Simulation summary

Crystal & System & Functional & Remark & Stable charge across the gap of Si [e] \\
\hline
interstitial H near the Si(110)/SiO$_2$ interface & 5.2 Å into the amorphous SiO2 from interface 2, bonded to 1 O at charge +1, bonded to 1 Si at charge -1 & DFT-HSE06 & one site in one model; shallow levels aren't counted; its depth differs with its charge & 1 \\